Calculated properties

Within r2SCAN meta-GGA, the (100) surface of fcc Sc is found to have a surface energy σ of 1.22 J/m2.
Within r2SCAN meta-GGA, O6 Sb1 Sc1 Zn2 [R3] is found to have a calculated electronic band gap of 3.31 eV.
Al2GeTe [I-42d] was studied in HSE06+D3, where its calculated electronic band gap equals 1.56 eV.
Magnéli phase V₉O₁₇ was studied in r2SCAN+U, where its OH* binding free energy ΔG_OH equals 0.29 eV, its η_OER equals 1.04 V, its free energy change from *OH to *O equals 0.58 eV and its absolute deviation of ΔG_O − ΔG_OH from 1.6 eV equals 1.02 eV.